First-principles data

Within r2SCAN meta-GGA, SbAsS3 (P21/c) is found to have an atomic volume of 27.1 Å³/atom.
intermetallic Hf3Cd (No. 160) was studied in r2SCAN meta-GGA, where its atomic volume equals 22.1 Å³/atom.